Computed values

β-Si3N4, Al_Si center, charge -1, atom: Si with 4 N at 1.69 to 1.75 Å, 2.9 Å from the defect by r²SCAN ΔSCF (remark: such values missed their lab check; the frozen core may make Si's shifts 10 to 20% too large) => Si 2p core-level shift (CLS) referenced to the ideal bulk crystal -0.73 eV, initial-state component of the silicon 2p XPS chemical shift, referenced to the defect-free host -0.74 eV, final-state relaxation contribution to the Si 2p BE shift from the perfect-lattice value 0.01 eV
atomic N adsorbed on hydroxylated α-Al2O3(0001), with 15.3 bridging OH per nm², coverage 0.73 per nm² by r²SCAN+rVV10 (remark: not checked against measurements; at best metastable, as a reacted form is lower in r2SCAN+rVV10) => electronic adsorption energy ΔE_ads, exothermic negative -0.11 eV, E_ad referenced to 0.5 N2 4.68 eV
a-InGaZnO (In:Ga:Zn = 2:3:1), Ga atom (neighbours O at 1.84, 2.00, 2.03 and 2.10 Å; H at 1.61 Å; nearest metal In at 3.08 Å; 1.61 Å from the defect) at an O vacancy holding one H (charge +1; as H on metal; the missing O was bonded to 1 In and 2 Ga; nearest metals Ga at 1.8 Å, In at 2.2 Å, Ga at 2.9 Å, Ga at 3.4 Å and Ga at 3.6 Å) by HSE06 on r²SCAN geometries (remark: such values missed their lab check; a learned potential made the glass; includes a lasting rearrangement of the glass) => C_Q (e²qQ/h) of ⁷¹Ga -28.8 MHz, η_Q 0.38
[Fe(CN)4(H2O)2]− in water, octahedral, doublet, ligand bound by 4 C; ligand, in any protonation state: cyanide by ωB97M-V/SMD//B3LYP-D4 with 12 explicit outer waters => combined IAO charge of all outer-sphere H2O molecules 0.06 e
an isolated pair of neutral Sc and Xe atoms, lowest electronic state found by scalar-relativistic r²SCAN => energy of the next electron configuration found above the lowest at 1.3 Å separation 0.11 eV, energy of the next electron configuration found above the lowest at 1.4 Å separation 0.14 eV, energy of the next electron configuration found above the lowest at 1.5 Å separation 0.25 eV, energy of the next electron configuration found above the lowest at 1.6 Å separation 0.29 eV, energy of the next electron configuration found above the lowest at 1.8 Å separation 0.15 eV, energy of the next electron configuration found above the lowest at 2 Å separation 0.03 eV
gaseous TiCl2(NEtMe), name: dichloro(ethylmethylamido)titanium by ωB97M-V//ωB97X-D3(BJ) => change in cation energy upon geometry optimization from the neutral structure (cation rearranges) -0.39 eV, negative-ion energy change on relaxing from the neutral's geometry -0.45 eV
the reaction CH3CH(CH3)NCH* → CH3CH(CH3)N* + CH* on Al/Ni-terminated NiAl(110) by harmonic transition-state theory on rev-vdW-DF2 (remark: this method missed its lab check on barriers) => 200 °C forward rate constant, log10(k/s⁻¹) 2.2, 300 °C forward rate constant, log10(k/s⁻¹) 4.0, 400 °C forward rate constant, log10(k/s⁻¹) 5.3, log10 of the reverse rate constant in s⁻¹ at 300 °C, per site at unit coverages 1.8
cubic GaAs, Cl_As center, charge +1, spin 1/2, about C3v symmetry, nucleus: As with 4 Ga at 2.45 Å, 6.16 Å from the atom with the most spin, mean of 3 alike by PBEsol on HSE06 geometries (remark: this charge is never the stable one) => ⁷⁵As nuclear quadrupole coupling constant 1.23 MHz, net unpaired spin inside the atomic Voronoi polyhedron 0.019 electrons
an adlayer of atomic N on Si-terminated CoSi2(111), 1.12 nm² cell by rev-vdW-DF2 (remark: the surface itself rearranges; may be far too high, as forms that rebuild the surface were set aside) => work function Φ at 13.5 nm⁻² 4.92 eV, average net Bader charge on each adsorbate at 13.5 nm^-2 -2.03 e
Ti-Al compound TiAl3 [#139], N hopping between interstitial positions, in the fastest direction, within the (001) plane by RPBE + harmonic transition-state theory on rescaled r²SCAN geometries and vibrations (remark: not checked against measurements) => log₁₀ D (D in m²/s) at 100 °C -23.4, log₁₀ D (D in m²/s) at 400 °C -15.8, log₁₀ D (D in m²/s) at 800 °C -12.2, diffusion E_a (local Arrhenius slope, 400 °C) 1.27 eV, log₁₀ of the diffusivity prefactor in m²/s at 400 °C -6.2
H3O⁺-mediated Ge–O bond hydrolysis in Ge(OH)3–OGeH3 (GeO2 cluster model) in aqueous solution, 3 further explicit waters, etchant at 1 mol/L, associative path by LC-ωPBE-D3(BJ)/SMD//B3LYP-D4 (remark: this method missed its lab check; the change with temperature is unreliable; probably too high, as the hydronium must stay beside the bond) => log10 of the reaction rate per bond in 1/s from the Eyring equation at 80 °C with 1 M etchant 2.4, log10 of the reaction rate per bond in 1/s from the Eyring equation at 160 °C with 1 M etchant 2.2
PtSi(010) (MnP structure) roughened with 0.5 ML of native adatoms randomly placed on lattice sites, mean of 2 samples, 134 Å² surface cell by PBEsol + Boltzmann transport (remark: the same calculation in r2SCAN missed its lab check on pure metals) => surface diffuseness 1 − p (0 = fully specular) 0.832, (ρ_film − ρ_0)·t/2 for a thick film with two identical surfaces, averaged over current directions 24.91 μΩ cm nm, one surface's contribution to (ρ − ρ_0)d in a thick film with current along [100] 24.29 μΩ cm nm, one surface's contribution to (ρ − ρ_0)d in a thick film with current along [001] 25.55 μΩ cm nm
in-plane V_S–V_S divacancy in free-standing monolayer 1T-SnS2 by r²SCAN+rVV10+SOC (remark: the same atoms are lower as another defect; such values missed their lab check) => transition level ε(+1/0) measured from the VBM 1.22 eV, transition level ε(+1/0) measured down from the CBM 0.73 eV, ε(+1/0) vs. vacuum -5.89 eV, transition level ε(0/-1) measured from the VBM 2.11 eV, transition level ε(0/-1) measured down from the CBM -0.16 eV, ε(0/-1) vs. vacuum -5.00 eV
bare TiN(100), surface Ti atom (bonded to 5 N, and to 2 C of the adsorbate; 0.3 Å above the adsorbate-free surface's top heavy atom) beside intact adsorbed tricarbonyl(2,3-dimethylbutadiene)ruthenium, coverage 0.86 per nm² by RPBE ΔSCF on r²SCAN+rVV10 geometries (remark: its lab check passed, but had no case like this; its calibration, in a metal, may not carry over) => titanium 2p3/2 electron binding energy below the Fermi level after calibration against a single experimental peak 454.88 eV
W [#229], Ru_W center by r²SCAN + defect scattering theory => Δρ_0/c in the dilute limit 4.74 μΩ cm per at.%
AlH(EtCp) adsorbed on Al-terminated RuAl(100) by rev-vdW-DF2 => shortest interfacial Al–Ru bond, adsorbate Al to surface Ru 2.43 Å, shortest aluminum-aluminum bond from adsorbate to surface 2.55 Å, shortest interfacial H–Al bond, adsorbate H to surface Al 1.79 Å, maximum C-C bond length within the adsorbate 1.53 Å, length of the longest Al-C bond within the adsorbed species 2.18 Å, Al-H bond length of the adsorbed species 1.76 Å